Computed values

Q: What does r2SCAN on r2SCAN+rVV10 geometries give for the reaction Si-F + NH3 → Si-NH2 + HF of one molecule with one Si-F bond in fluorinated silicate glass (SiOF) containing 7 at.% F (Si$_{36}$F$_8$O$_{68}$ cell) (at one 1.58 Å bond picked for a low transition state, with the attacked Si bonded to F at 1.58, O at 1.60, O at 1.61 and O at 1.62 Å, and the leaving F to Si at 1.58 Å, the 2nd of 2 such) (remark: barely checked against measurements; the glass is a bond-switching model; other bonds change too; probably about 0.2 eV too low, to judge by coupled cluster on molecules; the highest of 2 saddles)?
A: The TS energy (relative to the isolated molecule and bare glass) is 0.69 eV and the transition-state energy above the molecule's lowest state beside the bond is 1.00 eV.

Task: estimate the PBEsol ΔSCF on r2SCAN+rVV10 geometries result for a C atom (in C8H12Pt; bonded to H and 2 C, and to Ru of the surface; C-C 1.46 to 1.47 Å, C-surface Ru 2.16 Å) of reacted Pt(MeCp)Me3 (split into C8H12Pt (on Al and Ru), CH3 (on Al and Ru) and H (on Ru)) on pristine RuAl (110) facet (surface coverage 1.00 nm⁻²) (remark: not checked against measurements; other products may be lower).
Answer: core-level C 1s binding-energy shift (relative to C bonded to H, 2 C and Pt in gaseous Pt(MeCp)Me3, 1.43, 1.43 and 2.33 Å from its heavy neighbours, after adding the adsorbate-free surface's work function) -0.75 eV

Task: estimate the transition-state theory on rev-vdW-DF2//r2SCAN+rVV10 (no better than guessing on published processes) result for the initial uptake of MoCl5 after the inhibitor bis(dimethylamino)dimethylsilane (100 Pa; a layer with a one-molecule gap in each cell wherever it stays, which leaves SiOCH with none) on bare Mo(110) against SiOCH (modelled by methylated amorphous SiO$_2$ with 2.8 Si-CH$_3$ and 1.4 OH per nm²) (partial pressure of the precursor: 10 Pa) (remark: this method missed its lab check on sticking probabilities; first steps on ideal surfaces, not a film's selectivity; one patch of a glass that a learned potential made; the slab may have a lower form; this approach missed its lab check on selectivity; uptake on Mo(110) is rough).
Answer: log10 of the ratio of the uptake rate on Mo(110) to that on SiOCH at 250 °C 4.2, log10 of the ratio of the uptake rate on Mo(110) to that on SiOCH at 400 °C 4.3 and log10 of the ratio of the uptake rate on Mo(110) to that on SiOCH at 550 °C 4.4

Task: estimate the RPBE//rev-vdW-DF2 result for OSiO* → SiO* + O* on Al/Ir-terminated IrAl(110).
Answer: activation energy (E$_a$) relative to the adsorbed reactant state 1.59 eV

Q: What does r2SCAN meta-GGA give for interstitial H (charge +1) in amorphous In$_2$O$_3$ (a-In$_2$O$_3$) (remark: not checked against measurements; a learned potential made the glass; without the cell's charged background, about 0.2 eV higher per unit of positive charge; with the core hole its sign may differ; some sites aren't minima in HSE06; some sites include a lasting rearrangement of the glass)?
A: The mean of 16 per-site averages of the initial-state O 1s XPS binding energy shift for non-hydroxyl oxygen within 4 Å of the defect, with respect to the same atoms in its absence is 0.08 eV, the initial-state chemical shift of the O 1s binding energy (average for O up to 4 Å from the defect, OH groups excluded, relative to their own defect-free values, lower end of the range over 16 sites) is -0.07 eV and the initial-state O 1s binding energy shift (averaged over non-hydroxyl O within 4 Å of the defect, relative to the same atoms in the defect-free structure, maximum of 16 sites) is 0.17 eV.

Task: estimate the rev-vdW-DF2 result for AlHCl$_2$ adsorbed on the Al/Ni-terminated NiAl(110) surface.
Answer: ΔZPE_ads 0.02 eV, net adsorbate charge (Bader partitioning of the electron density) -0.01 e, ΔΦ$_{ads}$ at an area of 0.94 nm² per adsorbate 0.46 eV and highest harmonic wavenumber of the adsorbate 1628 cm^-1

Q: What does r2SCAN meta-GGA give for V_Al at the SISF on the (111) plane of ScAl$_3$ in Pm$\bar{3}$m (1/3[$\bar{1}$$\bar{1}$2] translation across the fault plane)?
A: The relaxation volume Ω$_{rel}$ in the bulk-like region distant from the fault is -1.1 Å3.

Task: estimate the LAK on r2SCAN geometries result for an O atom (neighbours Zn at 1.84 Å (which has 4 O), In at 2.09 Å (5 O), In at 2.14 Å (5 O); 2.79 Å from the defect) at an O vacancy (charge +2; the missing O was bonded to 1 Ga and 3 Zn; nearest metals Zn at 1.8 Å, Ga at 2.0 Å, Zn at 2.8 Å, Zn at 2.8 Å and In at 3.5 Å) in low-density amorphous InGaZnO$_4$ (5.24 g/cm³) (remark: such values missed their lab check; a learned potential made the glass; includes a lasting rearrangement of the glass).
Answer: ¹⁷O NMR quadrupolar coupling parameter C_Q -2.63 MHz and EFG asymmetry parameter η 0.53

Q: What does harmonic transition-state theory on r2SCAN+rVV10//rev-vdW-DF2 give for N$_2$H$_4$* → 2 NH$_2$* on (CH$_3$)$_3$CN-precovered Mo(110) (1.7 (CH$_3$)$_3$CN/nm²) (1.75 nm² surface supercell) (remark: the same calculation in rev-vdW-DF2 missed its lab check on clean surfaces' barriers)?
A: The 200 °C forward rate constant, log10(k/s⁻¹) is 10.7, the 300 °C forward rate constant, log10(k/s⁻¹) is 11.2, the 400 °C forward rate constant, log10(k/s⁻¹) is 11.6 and the lg(k$_{rev}$/s⁻¹) at 300 °C, site-normalised, unit coverages is -15.3.

Q: What does DFT (PBEsol) give for the band of the umbrella of CH3 bonded to Si (3 modes per cell) at the reacting site after the step O-H* + SiMe3(NMe2) → O-SiMe3* + HNMe2 on (OH + H)/Si(100)-(2×1) with one pair on every dimer and all pairs oriented alike along the row (1.2 nm² supercell) (remark: not checked against measurements; the product may have lower forms; rough, from few k-points)?
A: The in-plane IR intensity per cell (x + y) is 110 km/mol.

Q: What does r2SCAN meta-GGA give for Hg on Si's site in zinc-blende SiGe in F-43m (an ordered alloy, net spin 1 μB at charge -1 and 0 μB at charge -2) (remark: less sure for a partly filled level)?
A: The ΔQ (-1/-2) is 1.19 amu^½ Å and the maximum atomic displacement between charge states -1 and -2 is 0.04 angstrom.

Q: What does r2SCAN meta-GGA give for an O atom (bonded to 1 In and 2 Zn; 3.83 Å from the defect) at an O vacancy holding two H (charge +2; as one H on metal and a hydroxyl; the missing O was bonded to 2 In and 1 Zn; nearest metals Zn at 1.9 Å, In at 2.0 Å, In at 2.3 Å, In at 3.2 Å and In at 3.4 Å) in amorphous In-Zn oxide (In:Zn = 1:1) (remark: not checked against measurements; a learned potential made the glass; without the cell's charged background, about 0.2 eV higher per unit of positive charge; with the core hole its sign may differ)?
A: The initial-state oxygen 1s core-electron binding energy minus its mean value in the film without defects is -0.33 eV and the initial-state O 1s core-level binding energy shift relative to the same atom in the defect-free structure is 0.03 eV.

Q: What does PBE0-D3(BJ)//ωB97X-D3(BJ) give for the electron-induced loss of a singly charged fluorine cation from gas-phase CFBrI leaving neutral CBrI and 2 free electrons (remark: not checked against measurements)?
A: The thermodynamic energy threshold E$_{thr}$ at 0 K is 21.84 eV.

Q: What does LAK ΔSCF on r2SCAN geometries give for a Ga atom (neighbours O at 1.81, 1.82 and 1.84 Å; H at 1.56 Å; nearest metal Ga at 2.81 Å; 1.56 Å from the defect) at an O vacancy holding two H (charge +2; as one H on metal and a hydroxyl; the missing O was bonded to 3 Ga; nearest metals Ga at 1.8 Å, Ga at 1.9 Å, Ga at 2.2 Å, Ga at 3.4 Å and Ga at 3.7 Å) in amorphous Ga-Zn-O with Ga:Zn = 5:1 (remark: not checked against measurements; a learned potential made the glass; without the cell's charged background, about 0.2 eV higher per unit of positive charge)?
A: The ΔBE(Ga 2p) relative to the Ga mean in the defect-free film is 0.43 eV.

Task: estimate the r2SCAN meta-GGA result for interstitial Cr in monoclinic HfO2 in P21/c (remark: this charge state isn't settled).
Answer: nearest-neighbour Cr–O distance, charge state -1 2.02 angstrom

Q: What does RPBE give for interfacial F in the Ir(111)/N-TiN(111) coincidence interface (N-terminated TiN) (one solute atom per 1.02 nm², with TiN strained 0.8% and 0.8% to fit a 16:13 surface-cell match at 13.9° rotation) (remark: the same calculation in r2SCAN missed its lab check; an idealized interface, with no sites tried inside the TiN)?
A: The Rice-Wang change in cleavage work per impurity atom (negative when embrittling), impurity left on the Ir side of the cleaved interface is -0.97 eV.

Q: What does PBEsol on r2SCAN+rVV10 geometries give for an MFM capacitor at V = 0 (film: Pca21 ZrO$_2$ (111), both electrodes: WN (0001) with W termination) (6 cation layers, mismatch taken up by straining the NiAs-type WN, abrupt interfaces, no domain walls, P = 0 taken at cubic fluorite) (remark: not checked against measurements)?
A: The E$_z$ in the film (+z along the out-of-plane polarization) is 3.7 MV/cm.

Q: What does B2GP-PLYP-D3(BJ)//ωB97X-D3(BJ) give for the gas-phase ion-pair formation e⁻ + Hnacnac → CH3NHCCHC(CH3)NCH3⁺ + CH3⁻ + e⁻ (parent molecule: N,N'-dimethyl-2,4-pentanediimine (enamine)) (remark: not checked against measurements)?
A: The thermodynamic energy threshold E$_{thr}$ at 0 K is 10.09 eV.

Q: What does r2SCAN+rVV10 give for the band of the bend of OH bonded to Si (the highest in wavenumber of 3 such; one mode per cell) at the reacting site before the step Hf-O-H* + HfCl4 → Hf-O-HfCl3* + HCl (earlier: HfCl4 binds at O-H and loses Cl as HCl, then H2O replaces the grafted group's Cl with OH, releasing HCl (three times)) on α-cristobalite SiO$_2$(101) slab bearing 4.9 single silanols (≡Si-OH) per square nanometer of surface (1.6 nm² supercell) (remark: not checked against measurements)?
A: The absolute IR intensity A per cell (E-field perpendicular to the surface) is 44 km/mol.

Task: estimate the LAK on r2SCAN geometries result for an O atom (bonded to 2 Ga and 1 Zn; 3.67 Å from the defect) at an O vacancy holding two H (charge +2; as one H on metal and a hydroxyl; the missing O was bonded to 2 Ga and 2 Zn; nearest metals Ga at 1.8 Å, Zn at 2.6 Å, Zn at 2.9 Å, Ga at 3.0 Å and Zn at 3.1 Å) in amorphous Ga-Zn-O with Ga:Zn = 1:1 (remark: such values missed their lab check; a learned potential made the glass).
Answer: ¹⁷O NMR quadrupolar coupling parameter C_Q 5.03 MHz

Task: estimate the ωB97M-V/C-PCM//B3LYP-D4 result for the splitting of the silicon–hydrogen bond of Si(GeH$_3$)$_2$F–H (a cluster mimicking SiGe) by the HF$_2$⁻ anion in water (associative pathway, 3 additional explicit waters, etchant concentration 1 mol/L) (remark: this method missed its lab check; the change with temperature is unreliable; B3LYP-D4 and ωB97M-V disagree, so the saddle may be misplaced).
Answer: log10 of the per-bond transition state theory rate in s⁻¹ at 80 °C in 1 M etchant 2.9

Q: What does r2SCAN+rVV10 give for AlMe3 adsorbed on fluorinated anatase TiO2(001), with 4.7 terminal F per nm² (non-dissociative adsorption, θ = 0.78 nm⁻²) (remark: not checked against measurements; the real surface's reconstruction is left out; at best metastable, as a reacted form is lower in r2SCAN+rVV10)?
A: The adsorption energy relative to ½ Al2Me6 is -0.92 eV.

Task: estimate the r2SCAN meta-GGA result for substitutional P on the O site (P$_{\mathrm{O}}$) in YAG (Al$_5$Y$_3$O$_{12}$).
Answer: nearest-neighbour P–O distance, charge state +5 1.59 angstrom, P displacement from the ideal lattice site, charge state +5 1.67 angstrom, nearest-neighbour P–O distance, charge state +3 1.61 angstrom, P displacement from the ideal lattice site, charge state +3 0.92 angstrom, nearest-neighbour P–O distance, charge state +1 1.78 angstrom and P displacement from the ideal lattice site, charge state +1 0.68 angstrom

Task: estimate the HISS result for Cl interstitial in 1:3:2 (In:Ga:Zn) amorphous In-Ga-Zn oxide (site where the -1 charge state is a chloride anion, Cl coordinated to one Zn at 2.35 Å and two In at 2.54 and 2.67 Å, E$_F$ at the conduction band edge, with respect to 1/2 Cl$_2$) (remark: a learned potential made the glass; not checked against measurements; one site in one model).
Answer: E$_f$ (q = -1) -1.01 eV